Within HSEsol, Au2GaSn2 (Cmc21) is found to have a density of states within about 0.4 eV of the Fermi level of 0.225 states/eV per atom.
Within HSE06, a neutral silicon self-interstitial in Ge₃Si₃N₈ (P6̄, #174) (supercell size: 28 atoms) is found to have a calculated widest gap near the Fermi level of 3.283 eV and a calculated gap between filled and empty levels of 1.039 eV.
Pd₅Sn (100) (C2/m, #12) (d_slab = 16.5 Å) was studied in HSE06, where its density of states within about 0.2 eV of the Fermi level equals 0.337 states/eV per atom.
A neutral silicon vacancy defect (14-fold site) in Ti₂NbSi₆ (C222, #21) (supercell size: 36 atoms) was studied in r2SCAN+SOC, where its density of states within about 0.4 eV of the Fermi level equals 0.391 states/eV per atom.